DFT results

Cl in place of Al at the Σ = 7 (321) symmetric tilt grain boundary (tilt axis [-111]) in CsCl-type NiAl, substituting for Al 0.6 Å from the boundary plane, one solute atom per 0.92 nm² by r2SCAN (remark: not checked against measurements) => segregation energy from a substitutional site in bulk NiAl (negative if bound) -1.24 eV
Cl substituting for Ni at the coincidence interface of NiAl(110) with Ru(0001), one solute atom per 0.93 nm², matched at 8:15 surface cells, rotated by 30°, Ru strained by -0.2% and -2.2% by RPBE (remark: not checked against measurements; an idealized interface, with no sites tried inside the Ru) => segregation energy from a substitutional site in bulk NiAl (negative if bound) (most stable site) -1.60 eV